First-principles data

Formula & Symmetry & Case & Method & Strain-induced change in total energy [meV per atom] & Direction-averaged in-plane stress σip (positive for tension) [GPa] \\
\hline
MnPt4CoNi3 & Imm2 & (001) in-plane biaxial strain of +1% & MACE-MPA-0 (machine-learned potential) & 2.859 & 3.347 \\